First-principles data

Within r2SCAN+D3(BJ)-ATM, neutral In on the Sb site (site 1 of 2) in In$_2$PSb (P1, no. 1) (relative to the pure elements, supercell of 32 atoms) is found to have a formation enthalpy of 1.6 eV.
The (010) facet of Ag$_2$GaS$_3$ (Cc, no. 9) (17.9 Å slab) was studied in r2SCAN-L, where its WF equals 6.0 eV.
The (100) facet of CaAg$_2$GaS$_4$ (I$\bar{4}$2m, no. 121) (6.8 Å slab) was studied in MACE-MPA-0 (machine-learned potential), where its surface formation energy equals 0.2 J/m².
BaCa$_2$PSb (P4mm, no. 99) was studied in SevenNet-l3i5 (machine-learned potential), where its bulk modulus B equals 21 GPa.